Sr$_{2}$Pd$_{2}$Al (space group Fdd2) (r²SCAN meta-GGA geometry, axes labelled b, a, c from longest to shortest) was studied in PBEsol + Boltzmann transport with a constant mean free path (remark: the same calculation in r2SCAN missed its lab check; the mean Hall coefficient's sign depends on the scattering that is assumed), where its ordinary weak-field Hall coefficient at 295 K (negative if electron-like) (field along a) equals -0.480 ×10⁻¹⁰ m³/C, its ordinary weak-field Hall coefficient at 295 K (negative if electron-like) (field along b) equals -0.396 ×10⁻¹⁰ m³/C, its ordinary weak-field Hall coefficient at 295 K (negative if electron-like) (field along c) equals 0.366 ×10⁻¹⁰ m³/C and its ordinary weak-field Hall coefficient at 295 K (negative if electron-like) (averaged over directions) equals -0.170 ×10⁻¹⁰ m³/C.
Within PBEsol ΔSCF on r2SCAN geometries, an As–Ga defect pair ($\mathrm{As_{Si}}$–$\mathrm{Ga_{Si}}$) in diamond cubic Si (space group Fd-3m) (charge 0, atom: Si with 3 Si at 2.35 to 2.36 Å and 1 As at 2.40 Å, 2.4 Å from the defect) (remark: such values missed their lab check; one k-point can split like atoms by about 0.3 eV; the frozen core may make Si's shifts 10 to 20% too large) is found to have a core-level Si 2p binding-energy shift (relative to the perfect crystal) of 0.40 eV.
the gas-phase dissociative ionization e⁻ + InH2(NMe2) → InH2 + NMe2⁺ + 2 e⁻ was studied in CCSD(T)//ωB97X-D3(BJ) (remark: not checked against measurements; a ground state's spin is unsure; the ion is taken intact, though it has a lower isomer), where its thermochemical threshold energy at 0 K equals 11.75 eV.
An In atom (neighbours O at 2.06, 2.08, 2.19 and 2.27 Å; H at 1.85 Å; nearest metal In at 3.13 Å; 1.85 Å from the defect) at an O vacancy holding two H (charge +2; as one H on metal and a hydroxyl; the missing O was bonded to 2 In and 1 Zn; nearest metals In at 2.0 Å, In at 2.3 Å, Zn at 2.7 Å, Ga at 3.4 Å and Ga at 3.6 Å) in InGaZnO$_{4}$ in the amorphous phase was studied in r2SCAN ΔSCF (remark: not checked against measurements; a learned potential made the glass; the structure isn't a minimum in HSE06; without the cell's charged background, about 0.2 eV higher per unit of positive charge), where its core-level In 3d binding-energy shift (relative to its element's mean in the defect-free film) equals 0.52 eV.
Within harmonic transition-state theory on rev-vdW-DF2, the reaction Ti(CH3CH(CH3)O)(NH3)* → Ti(CH3CH(CH3)O)* + NH3* on N/Ti-terminated TiN(100) (remark: this method missed its lab check on barriers) is found to have a log10 of the forward rate constant in s⁻¹ (200 °C) of 4.7, a log10 of the forward rate constant in s⁻¹ (300 °C) of 6.1, a log10 of the forward rate constant in s⁻¹ (400 °C) of 7.0 and a log10 of the backward rate constant in s⁻¹ (300 °C, per site at unit coverages) of 9.8.
Within rev-vdW-DF2, the fragmentation of surface-bound Co(CH$_{3}$C(O)CHC(CH$_{2}$)O) into adsorbed atomic cobalt and adsorbed CH$_{3}$C(O)CHC(CH$_{2}$)O on the silicon-terminated CoSi$_{2}$(111) facet (remark: this method missed its lab check; the saddle has no imaginary mode on a rigid slab; the surface itself rearranges; the barrier may be too low, as DFT didn't follow the whole path) is found to have an activation barrier from the adsorbed reactant of 0.54 eV.
Within rev-vdW-DF2//r2SCAN+rVV10, the reaction AlCl2* + F* + HCl(g) → AlCl3* + HF(g) at a top Al atom (originally bonded to 2 O and 2 F) on amorphous Al$_{2}$O$_{3}$ (7.2 F nm⁻²) (cell area 1.11 nm²) (remark: not checked against measurements; a state may be metastable; one patch of a glass that a learned potential made; the surface is metastable, as it has a lower form) is found to have a reaction energy of the ligand's uptake of 1.15 eV.
Within r2SCAN on r2SCAN+rVV10 geometries, Y-for-Hf substitution at the (010)-plane 180° ferroelectric domain wall in o-phase (Pca2_1) Hf$_{0.5}$Zr$_{0.5}$O$_{2}$ (tetragonal pattern preserved, polar layers aligned, layered cation ordering alternating along c, charge state -1, defect at (0, 0, 0) in the nonpolar parent cell, one defect per 53 Å² of wall area, wall motion with O remaining inside its cation tetrahedron) (remark: not checked against measurements) is found to have a barrier for the same area of wall without the defect of 0.158 eV.